HfN [Fm$\bar{3}$m], Ag diffusion by exchange with a vacancy, on N's site, paired with a vacancy of N, rich limits set by the pure elements or spontaneous vacancies, ignoring other compounds by RPBE on r²SCAN geometries (remark: the same calculation in r2SCAN missed its lab check; diffusion in real samples may be far faster) → Q with thermal equilibrium vacancies (Hf-rich limit) 2.83 eV, Q with thermal equilibrium vacancies (N-rich limit) 3.59 eV
Re [P6$_3$/mmc], Ag diffusion by exchange with a vacancy, on Re's site, paired with a vacancy of Re by optB86b-vdW on r²SCAN geometries (remark: the same calculation in r2SCAN missed its lab check on differences between solutes) → diffusion activation energy at the equilibrium vacancy concentration 4.89 eV, activation energy of diffusion at a fixed vacancy concentration 1.55 eV
Ta$_2$C [P$\bar{3}$m1], Si diffusion by exchange with a vacancy, on Ta's site, paired with a vacancy of Ta, rich limits set by the pure elements or spontaneous vacancies, ignoring other compounds by RPBE on r²SCAN geometries (remark: the same calculation in r2SCAN missed its lab check; diffusion in real samples may be far faster) → Q with thermal equilibrium vacancies (Ta-rich limit) 7.66 eV, Q with thermal equilibrium vacancies (C-rich limit) 6.67 eV
MoN [Pnma], Si migration by the vacancy mechanism, on Mo's site, paired with a vacancy of Mo, axes b < c < a, rich limits set by the pure elements or spontaneous vacancies, ignoring other compounds by DFT (r2SCAN) (remark: this method missed its lab check; the perfect host can distort, which makes this less sure; a structure wasn't relaxed in its final electronic state; may not be converged with the cell's size; diffusion in real samples may be far faster) → Q with thermal equilibrium vacancies (Mo-rich limit) 3.03 eV, Q with thermal equilibrium vacancies (N-rich limit) 2.01 eV
NbC [Fm$\bar{3}$m], Cu diffusion by exchange with a vacancy, on Nb's site, paired with a vacancy of Nb, rich limits set by the pure elements or spontaneous vacancies, ignoring other compounds by optB86b-vdW on r²SCAN geometries (remark: the same calculation in r2SCAN missed its lab check; diffusion in real samples may be far faster) → Q with thermal equilibrium vacancies (Nb-rich limit) 7.46 eV, Q with thermal equilibrium vacancies (C-rich limit) 7.34 eV
Rh [Fm-3m], Al migration by the vacancy mechanism, on Rh's site, paired with a vacancy of Rh by RPBE on r²SCAN geometries (remark: the same calculation in r2SCAN missed its lab check on differences between solutes) → diffusion activation energy at the equilibrium vacancy concentration 3.22 eV, activation energy of diffusion at a fixed vacancy concentration 1.46 eV
WC [P$\bar{6}$m2], Ru diffusion by exchange with a vacancy, on C's site, paired with a vacancy of C, rich limits set by the pure elements or spontaneous vacancies, ignoring other compounds by DFT (r2SCAN) (remark: this method missed its lab check; an upper bound; diffusion in real samples may be far faster) → Q with thermal equilibrium vacancies (W-rich limit) 4.77 eV, Q with thermal equilibrium vacancies (C-rich limit) 5.23 eV
CuAl$_2$ [I4/mcm], Ru diffusion by exchange with a vacancy, on Al's site, paired with a vacancy of Al, rich limits set by the pure elements or spontaneous vacancies, ignoring other compounds by PBEsol on r²SCAN geometries (remark: the same calculation in r2SCAN missed its lab check; an upper bound; diffusion in real samples may be far faster) → Q with thermal equilibrium vacancies (Cu-rich limit) 2.16 eV, Q with thermal equilibrium vacancies (Al-rich limit) 2.42 eV
NbN [P$\bar{6}$m2], Co diffusion by exchange with a vacancy, on N's site, paired with a vacancy of N, rich limits set by the pure elements or spontaneous vacancies, ignoring other compounds by PBEsol on r²SCAN geometries (remark: the same calculation in r2SCAN missed its lab check; a lower path may be missing; diffusion in real samples may be far faster) → Q with thermal equilibrium vacancies (Nb-rich limit) 3.69 eV, Q with thermal equilibrium vacancies (N-rich limit) 6.35 eV
MoC [P$\bar{6}$m2], Al diffusion by exchange with a vacancy, on Mo's site, paired with a vacancy of Mo, rich limits set by the pure elements or spontaneous vacancies, ignoring other compounds by RPBE on r²SCAN geometries (remark: the same calculation in r2SCAN missed its lab check; diffusion in real samples may be far faster) → Q with thermal equilibrium vacancies (Mo-rich limit) 7.69 eV, Q with thermal equilibrium vacancies (C-rich limit) 7.32 eV
NiSi [Pnma], Co diffusion by exchange with a vacancy, on Ni's site, paired with a vacancy of Ni, axes b < a < c, rich limits set by the pure elements or spontaneous vacancies, ignoring other compounds by DFT (r2SCAN) (remark: this method missed its lab check; diffusion in real samples may be far faster) → Q with thermal equilibrium vacancies (Ni-rich limit) 4.71 eV, Q with thermal equilibrium vacancies (Si-rich limit) 3.77 eV
TaC [Fm$\bar{3}$m], Ti diffusion by exchange with a vacancy, on Ta's site, paired with a vacancy of Ta, rich limits set by the pure elements or spontaneous vacancies, ignoring other compounds by RPBE on r²SCAN geometries (remark: the same calculation in r2SCAN missed its lab check; diffusion in real samples may be far faster) → Q with thermal equilibrium vacancies (Ta-rich limit) 7.79 eV, Q with thermal equilibrium vacancies (C-rich limit) 7.37 eV